First-principles data

Task: estimate the PBEsol+SOC result for GdAgCu$_{4}$ (F$\bar{4}$3m).
Answer: density of states within about 0.4 eV of the Fermi level 0.506 states/eV per atom, largest spin moment on one atom 6.785 μB and largest orbital moment on one atom, in size 0.036 μB

Task: estimate the DFT (PBEsol) result for the (1 1 0) surface plane of germanium (Ge) (P4$_{2}$/mnm) (H-terminated 9.2 Å slab).
Answer: electron affinity 3.71 eV

Task: estimate the HSE06 hybrid DFT result for KLiZnTe2 (I-4m2).
Answer: volume 29.0 Å³/atom

Task: estimate the DFT (PBEsol) result for the (1 0 0) surface plane of Cs$_{2}$AuH$_{5}$ (I4mm) (12.4 Å thick).
Answer: calculated smallest direct gap 1.399 eV

Task: estimate the DFT-LDA result for the (010) surface of IrNi5 (Amm2) (3.8 Å film).
Answer: density of states within about 0.2 eV of the Fermi level 1.899 states/eV per atom, spin polarisation near the Fermi level -50.02 % and largest spin moment on one atom 0.952 μB

Q: What does r2SCAN meta-GGA give for a (010) film of Nb3Mo2Ru (about 14 Å thick ({110} on the underlying cubic axes), with Pt for the outermost Ru)?
A: The work function is 4.43 eV.

Task: estimate the sX-LDA result for gold monoiodide (AuI) (C2/m).
Answer: calculated smallest direct gap 2.518 eV

Task: estimate the HSEsol result for Mg$_{2}$Rh$_{3}$In (Cmmm).
Answer: density of states within about 0.2 eV of the Fermi level 0.316 states/eV per atom